crystal & symmetry & method & result \\
\hline
Ba3AmTa2O9 & P-3m1 & r2SCAN & site moments (Am) 5.74 μB; site moments (Ta) 0.08 μB \\
Mn2Co4GaAl & P4/mmm & r2SCAN & site moments (Co) 0.88 μB; site moments (Ga) -0.08 μB; site moments (Al) -0.10 μB \\
LiCa2IrO6 & P2_1/c & r2SCAN & site moments (Ir) 0.76 μB \\
YFeNiP2 & I-4m2 & r2SCAN & site moments (Fe) 1.65 μB; site moments (Ni) 0.24 μB \\
Mg2CoNb2O8 & C2/c & r2SCAN+U & site moments (Co) 2.61 μB \\
Eu6SeO12 & R-3 & r2SCAN & site moments (Eu) 5.94 μB \\
CoRhPd & P3m1 & r2SCAN & site moments (Co) 2.26 μB; site moments (Rh) 0.79 μB; site moments (Pd) 0.36 μB \\
NaLaFeO4 & I4mm & r2SCAN+U & site moments (Fe) 3.40 μB \\
Mn3C & Pnma & r2SCAN & site moments (C) -0.10 μB \\
VPd3Pt2 & Cmmm & r2SCAN & site moments (V) 1.51 μB; site moments (Pt) -0.07 μB \\
Yb2AmSbO6 & P2_1/c & r2SCAN & site moments (Yb) -0.32 μB; site moments (Am) 5.79 μB \\
Ni3Pd2Pt3 & Pmmm & r2SCAN & site moments (Pd) 0.34 μB \\